crystal, symmetry, theory, arithmetic mean of the Voigt and Reuss shear moduli [GPa], Hill-averaged Young's modulus [GPa], stiffness matrix element C11 [GPa], stiffness matrix element C12 [GPa], stiffness matrix element C13 [GPa], stiffness matrix element C33 [GPa]
Mg2Hg2SSe3, P3m1, MACE-MPA-0 (machine-learned potential), 15.35, 41.30, 65.83, 37.46, 29.49, 75.08